Q: What does DFT-HSE06 give for a neutral Li$_{\mathrm{i}}$ center in Ta$_{2}$O$_{5}$ (ditantalum pentoxide) (#65) (28-atom cell, from the pure elements) (remark: doubtful: it includes the strain energy of another functional's geometry)?
A: The ΔE$_{f}$ is -1.1 eV.

Q: What does DFT-PBEsol give for a neutral B$_{\mathrm{Ni}}$ center in NiIrY$_{2}$B$_{2}$N$_{2}$ (#115) (32-atom cell, from the pure elements)?
A: The ΔE$_{f}$ is 2.0 eV.

Task: estimate the DFT-HSE06 result for a neutral V$_{\mathrm{S}}$ center (next to 1 Nb and 2 Sn) in a sheet of Sn$_{2}$NbS$_{6}$ (27-atom cell, from the pure elements) (remark: doubtful: it includes the strain energy of another functional's geometry).
Answer: ΔE$_{f}$ 1.6 eV

Q: What does DFT-PBEsol give for a neutral Ar$_{\mathrm{i}}$ center in GaTlO$_{2}$ (#46) (32-atom cell, from the pure elements)?
A: The ΔE$_{f}$ is 3.6 eV.

Q: What does DFT-r2SCAN give for a neutral v$_{\mathrm{Nb}}$ center (site 3 of 3) in VNb$_{3}$N$_{4}$ (#156) (32-atom cell, from the pure elements)?
A: The ΔE$_{f}$ is 3.1 eV.

Task: estimate the DFT-r2SCAN result for a neutral V$_{\mathrm{O}}$ center (site 3 of 8) in Zn$_{5}$Cd$_{2}$MgO$_{8}$ (#6) (32-atom cell, from the pure elements).
Answer: ΔE$_{f}$ 2.1 eV

Q: What does SG4 give for a neutral V$_{\mathrm{Cu}}$ center in Al$_{2}$CuHf (#123) (32-atom cell, from the pure elements) (remark: doubtful: it includes the strain energy of another functional's geometry)?
A: The ΔE$_{f}$ is 1.9 eV.

Task: estimate the DFT-HSE06 result for a neutral V$_{\mathrm{Cu}}$ center in MoCu$_{2}$Te$_{4}$ (#82) (35-atom cell, from the pure elements) (remark: doubtful: it includes the strain energy of another functional's geometry).
Answer: ΔE$_{f}$ 1.4 eV

Q: What does r2SCAN+D3(BJ) give for a neutral V$_{\mathrm{N}}$ center (site 5 of 8) in Al$_{5}$In$_{3}$N$_{8}$ (#8) (48-atom cell, from the pure elements)?
A: The ΔE$_{f}$ is 2.6 eV.

Task: estimate the DFT-HSE06 result for a neutral Zn$_{\mathrm{Hg}}$ center in Zn$_{2}$HgSSe$_{2}$ (#8) (36-atom cell, from the pure elements).
Answer: ΔE$_{f}$ -1.2 eV

Task: estimate the DFT-HSE06 result for a neutral P$_{\mathrm{Ga}}$ center (site 5 of 5) in AlGa$_{5}$N$_{2}$P$_{4}$ (#8) (36-atom cell, from the pure elements) (remark: doubtful: it includes the strain energy of another functional's geometry).
Answer: ΔE$_{f}$ 2.5 eV

Task: estimate the DFT-HSE06 result for a neutral V$_{\mathrm{Se}}$ center (site 2 of 3) in Cd$_{4}$Mg$_{2}$Se$_{3}$Te$_{3}$ (#8) (36-atom cell, from the pure elements) (remark: doubtful: it includes the strain energy of another functional's geometry).
Answer: ΔE$_{f}$ 3.6 eV

Task: estimate the PET-OMat-S (machine-learned potential) result for a neutral Si vacancy (site 4 of 8) in Zr3Ti4NiSi8 (Pm) (32-atom cell, from the pure elements).
Answer: ΔE$_{f}$ 2.3 eV

Task: estimate the PET-OMat-S (machine-learned potential) result for a neutral Cu$_{\mathrm{S}}$ center in HgCuSI (#33) (32-atom cell, from the pure elements).
Answer: ΔE$_{f}$ 1.5 eV

Q: What does optPBE-vdW give for a neutral V$_{\mathrm{O}}$ center (next to 2 Ir) in pyrochlore Ir$_{2}$Lu$_{2}$O$_{7}$ (44-atom cell, from the pure elements) (remark: doubtful: it includes the strain energy of another functional's geometry)?
A: The ΔE$_{f}$ is 3.2 eV.

Task: estimate the DFT-HSE06 result for a neutral V$_{\mathrm{Sn}}$ center in SnIr$_{2}$Ti$_{2}$ (#127) (30-atom cell, from the pure elements) (remark: doubtful: it includes the strain energy of another functional's geometry).
Answer: ΔE$_{f}$ 2.7 eV